Calculated properties

formula & symmetry & theory & formation energy per atom [eV/atom] \\
\hline
monoclinic Nb$_6$C$_5$ & - & r2SCAN & -0.64 \\
Hf$_3$N$_4$ & #12 & r2SCAN & -1.90 \\
TaCo$_3$ & #166 & r2SCAN & -0.08 \\
Hf$_2$NbC$_2$N & #71 & r2SCAN & -1.21 \\
Hf$_2$TiGeO$_8$ & #82 & r2SCAN+rVV10 & -3.28 \\
PbAu$_8$In$_7$Se$_{16}$ & #81 & HSEsol & -0.39 \\
Y2CoSi & P63/mmc & r2SCAN & -0.47 \\
Ag2Be3O4 & R-3m & r2SCAN & -1.83 \\
RbLaZn$_2$Sb$_2$O & #129 & r2SCAN+rVV10 & -1.28 \\
Ca2Bi2O7 & P3121 & r2SCAN & -1.86 \\
CaNi$_5$Pt$_{42}$ & #187 & r2SCAN & -0.09 \\
Cs$_3$Ca$_2$F$_7$ & #123 & r2SCAN+rVV10 & -3.65 \\